orthorhombic Ti₂NbHfO₈ in Cmm2, #35, under 5 GPa by DFT-r2SCAN → total magnetic moment per atom 0.09 μ_B/atom
rhombohedral Fe₂BiScO₆ in R3, #146 by rSCAN → total magnetic moment per atom 0.00 μ_B/atom
tetragonal CuCoTi₂ in P4/mmm, #123, (100) biaxial strain, ε_∥ = +2%, ε_⊥ = 0 by DFT-PBEsol → total magnetic moment per atom 0.12 μ_B/atom
cubic MnSe₂ in Pa3̄, #205, moments aligned ferromagnetically by DFT-PBE → total magnetic moment per atom 0.35 μ_B/atom; vs experiment: MnSe2 (P-3m1): saturation moment per atom 1.3 μB (monolayer, film, approximate, MBE-grown on GaSe-seeded GaAs)
hexagonal FeTe in P63/mmc by DFT-PBEsol → total magnetic moment per atom 1.06 μ_B/atom
tetragonal PtCo₃Fe₄ in P4/mmm, #123, (100) biaxial strain, ε_∥ = +2%, ε_⊥ = 0 by DFT-PBE → total magnetic moment per atom 2.15 μ_B/atom
tetragonal CoF₂ in P4₂/mnm, #136 by DFT-r2SCAN (remark: not the ground state) → total magnetic moment per atom 1.00 μ_B/atom
CsRbCr2F10 in P21 by DFT-r2SCAN → total magnetic moment per atom 0.29 μ_B/atom
cubic Ta₂Mn₂O₇ in Fd3̄m, #227, (001) biaxial strain, ε_∥ = +1.6%, ε_⊥ = 0 by DFT-PBE (remark: not the ground state) → total magnetic moment per atom 0.91 μ_B/atom
cubic NiFe in Pm3̄m, #221 by LDA (VWN) → total magnetic moment per atom 1.74 μ_B/atom; vs experiment: Fe0.5Ni0.5 (alloy, Fm-3m): saturation moment per atom 1.56 μB (single crystal, 300 K, disordered, volume magnetization)
α-Fe2O3 in R-3c, +1.5% biaxial strain in the (0001) plane by rSCAN → total magnetic moment per atom 0.00 μ_B/atom; vs experiment: unstrained Fe2O3 (α (hematite), R-3c): saturation moment per atom 0.002 μB (in a saturating field, along perpendicular to [111], weak ferromagnetic moment of canted antiferromagnet)
monoclinic CoFe₂Ag₃O₆ in C2/m, #12 by DFT-r2SCAN → total magnetic moment per atom 0.00 μ_B/atom
tetragonal Mn₃Ca₄O₁₀ in I4/mmm, #139 by DFT-r2SCAN → total magnetic moment per atom 0.18 μ_B/atom
trigonal H₂NiO₂ in P3̄m1, #164, under biaxial strain of -0.75% in the (0001) plane by rev-vdW-DF2 → total magnetic moment per atom 0.40 μ_B/atom
tetragonal Pt₃Co₃FeMn in P4mm, #99, at the lattice parameters of MnFeCo₃Ni₃ by DFT-PBE → total magnetic moment per atom 1.22 μ_B/atom
monoclinic SnVSe₄ in P2/m, #10, +3.6% strain applied along the [001] axis by DFT (LDA) → total magnetic moment per atom 0.03 μ_B/atom
hexagonal MnNBr in P6̄m2, #187, under 4 GPa by r²SCAN+rVV10 (remark: not the ground state) → total magnetic moment per atom 1.33 μ_B/atom
TiReS2Se2 in P-6m2 by vdW-DF → total magnetic moment per atom 0.12 μ_B/atom
Ti6Mn2BC4 in R-3m by DFT-PBE → total magnetic moment per atom 0.37 μ_B/atom
MnBi in P63/mmc, -1.2% biaxial strain in the (0001) plane by DFT-PBEsol → total magnetic moment per atom 1.66 μ_B/atom; vs experiment: unstrained MnBi (NiAs type, P63/mmc): saturation moment per atom 1.98 μB (annealed above 200 C)
rhombohedral CuMgO₂ in R3̄m, #166 by DFT-r2SCAN → total magnetic moment per atom 0.25 μ_B/atom
monoclinic Nb₂MnO₇ in Cm, #8 by DFT-r2SCAN → total magnetic moment per atom 0.09 μ_B/atom
Li2CuMn3O8 in R-3m by DFT (LDA) → total magnetic moment per atom 0.55 μ_B/atom
orthorhombic CrWO₄ in Immm, #71, sheared by +3% between the [001] and [010] axes by DFT (LDA) → total magnetic moment per atom 0.00 μ_B/atom